Simulation summary

We ran PET-MAD-S 1.6+D3(BJ) (machine-learned potential) on a neutral mercury vacancy defect in mercury sulfide (HgS) (space group P4_2/mnm) (32-atom cell, Hg-rich) and found that its formation energy E_f is 2.18 eV.

We ran HSE06 hybrid DFT on a slab model of the (100) surface of Mg-Ag-Cu compound MgAgCu2 (about 10 Å thick ({110} on the underlying tetragonal axes), with Pd for the outermost Ag) (remark: doubtful) and found that its near-Fermi-level density of states (DOS, window half-width ≈ 0.2 eV) is 0.271 states/eV per atom.

When a neutral scandium antisite on the gallium site in Sc-Rh-Pd-Ga compound Sc3Rh2PdGa3 (space group P31m) (27-atom cell, from the pure elements) is calculated with r2SCAN meta-GGA, the formation energy E_f is 0.31 eV.

We ran r2SCAN+SOC on Y5SbSe4 (space group C2/m) and found that its near-Fermi-level density of states (DOS, window half-width ≈ 0.4 eV) is 0.473 states/eV per atom.

When a (100) film of La3B2N4 (about 7 Å thick, with Ce for the outermost La) is calculated with DFT (PBEsol), the near-Fermi-level density of states (DOS, window half-width ≈ 0.2 eV) is 0.707 states/eV per atom, the spin polarization around the Fermi energy is 51.53 % and the maximum atom-resolved spin moment is 0.279 μB.

We ran DFT (PBEsol) on the Cu-In-Sn compound CuInSn (space group F-43m) and found that its near-Fermi-level density of states (DOS, window half-width ≈ 0.2 eV) is 0.362 states/eV per atom, its Fermi-surface average of v_F is 11.69 10⁵ m/s, its Voigt–Reuss–Hill shear modulus is 25.31 GPa, its VRH-averaged elastic modulus E is 68.12 GPa, its elastic constant C11 is 114.2 GPa and its elastic constant C12 is 53.17 GPa.

We ran HSE06 hybrid DFT on a neutral Ga vacancy (next to 6 Cu, 7 Ga and 1 Sc) in ScCu5Ga7 (space group C2) (26-atom cell, from the pure elements) (remark: doubtful: it includes the strain energy of another functional's geometry) and found that its formation energy E_f is 1.27 eV.

We ran HISS+SOC on the (010) ordered Ga0.6Al0.4P0.2As0.8 surface (space group Cm) (4.0 Å film) and found that its ionisation energy is 6.21 eV.

We ran rVV10 on a sheet of TiGeTe6 (space group C2/m) (1 layer) and found that its EA is 4.59 eV.

When an indium substitutional on cadmium (site 1 of 5) in Cd5HgS3Se3 (space group Cm) (1 in 15) is calculated with DFT-LDA (remark: doubtful: it includes the strain energy of another functional's geometry), the substitution energy is 0.55 eV.

When a barium substitutional on potassium (10-fold site) in potassium palladium hydride (K3PdH5) (space group P4/mbm) (1 in 12) is calculated with mTASK, the total spin moment per cell is 1 μB and the maximum atom-resolved spin moment is 0.082 μB.

When iron silicide (Fe11Si5) (space group Pm-3m) is calculated with PBEsol+DMFT, the largest screened d-shell local moment in the paramagnetic phase is 2.349 μB and the highest instantaneous on-site magnetic moment of the d electrons is 2.611 μB.

When indium gallium aluminum antimonide (In3GaAl2Sb6) (space group P2) is calculated with r2SCAN meta-GGA, the lattice parameter a is 6.347 Å, the lattice parameter b is 6.376 Å and the lattice constant c is 10.03 Å.

We ran r2SCAN meta-GGA on Co substituting for Mo in MoNi3 (space group P63/mmc) (1 in 6) (remark: doubtful) and found that its total spin moment per cell is 2.682 μB.

We ran MACE-MPA-0 (machine-learned potential) on Mg3La2Co2 (space group C2/m) and found that its frequency of the lowest Γ-point optical mode (negative values denote imaginary frequencies) is 67.70 cm-1.

When a (110) slab of Sc-Ag-Ga compound Sc3Ag2Ga4 (space group C2/m) (11.8 Å film) is calculated with DFT (PBEsol), the calculated E_g is 0.00 eV.

When a (110) slab of hafnium ruthenium germanide (HfRu2Ge) (space group Fm-3m) (4.4 Å film) is calculated with HSE06 hybrid DFT, the calculated E_g is 0.00 eV.

We ran DFT (PBEsol) on the (110) surface of Mn2FeGe (space group F-43m) (8.0 Å film) (remark: doubtful) and found that its magnetic moment per atom is 0.82 μB/atom.

When a selenium substitutional on antimony in chalcopyrite ZnSiSb2 (1 in 32) is calculated with rMS-RPBEl (remark: doubtful: it includes the strain energy of another functional's geometry), the substitution energy is 0.36 eV.

When a sheet of CoAlCl6 (space group C2) (3 layers) is calculated with HSE06 hybrid DFT, the EA is 4.98 eV.

We ran HSE06 hybrid DFT on a (10-11) slab of Co-Au-Sn compound Co2AuSn4 (space group R-3m) (10.7 Å film) and found that its near-Fermi-level density of states (DOS, window half-width ≈ 0.2 eV) is 0.513 states/eV per atom.

When a (010) slab of magnesium cadmium zinc telluride (MgCdZnTe3) (space group Imm2) (6.7 Å film) is calculated with DFT-LDA, the EA is 3.68 eV.

We ran DFT (PBEsol) on the (100) orthorhombic yttrium orthoferrite surface (space group Pnma) (8.3 Å film) and found that its surface energy is 1.13 J/m2.

We ran DFT (PBEsol) on a neutral Ge interstitial in Sn3GeO8 (space group Cm) (36-atom cell, from the pure elements) (remark: doubtful: a label or description may not fit the structure that was computed) and found that its formation energy E_f is 0.88 eV.

When ScCuOS (space group P4/nmm) is calculated with HSE06 hybrid DFT (remark: doubtful: it includes the strain energy of another functional's geometry), the ΔH_f is -2.06 eV per atom.

When an aluminum substitutional on tantalum in ferroelectric lithium tantalate (space group R3c) (1 in 8) is calculated with r2SCAN meta-GGA, the total spin moment per cell is 2 μB and the maximum atom-resolved spin moment is 0.511 μB.

When a gallium substitutional on gold (11-fold site) in Co-Au-In compound CoAu2In2 (space group P3m1) (1 in 12) is calculated with PET-OMat-S (machine-learned potential), the substitution energy is 0.40 eV.

We ran HSE06 hybrid DFT on the (010) Cd2HgSe2Te surface (space group Cm) (11.0 Å film) and found that its calculated E_g is 1.65 eV.

We ran PBEsol+U on a neutral Pr vacancy in Ba2PrSbO6 (space group R-3) (40-atom cell) and found that its total spin moment per cell is 3 μB and its maximum atom-resolved spin moment is 1.078 μB.

We ran r2SCAN meta-GGA on magnesium beryllium mercury sulfide (MgBeHg4S6) (space group Cm) and found that its crystal density is 6.172 g cm⁻³, its ⟨d_NN⟩ is 2.345 Å, its lattice parameter a is 6.962 Å, its lattice parameter b is 12.03 Å, its lattice constant c is 6.603 Å and its conventional unit-cell parameter β is 90.17 deg.

When a neutral carbon vacancy defect in Y2CN2O2 (space group P6_3/mmc) (42-atom cell, from the pure elements) is calculated with DFT (PBEsol), the formation energy E_f is 3.48 eV.

When K2Pb2Ge2O7 (space group P-3) is calculated with DFT-LDA, the calculated width of the largest electronic gap close to E_F is 2.991 eV and the calculated electronic gap between occupied and empty levels is 2.991 eV.